DFT results

| crystal | symmetry | system | method | N(E) within ~0.2 eV of E_F [states/eV per atom] | ΔE vs. the undeformed cell [meV/atom] | direction-averaged in-plane stress σ_ip (positive for tension) [GPa] |
|---|---|---|---|---|---|---|
| Al4Cu2Ni3Pt | P3m1 | ε_biax = -0.5% in the (10-10) plane | PW91 | 0.520 | 0.469 | -1.147 |